First-principles data

| Crystal | Case | Method | Remark | Shortest Hf(adsorbate)-Mo(surface) bond length [angstrom] |
|---|---|---|---|---|
| HfCp2Me2 adsorbed on bare β-Mo2N(001) | molecular adsorption, coverage 0.69 nm⁻² | vdW-DF2 | partly dissociated, with a bond stretched by over 18%; the surface is metastable, as it has a lower form | 2.97 |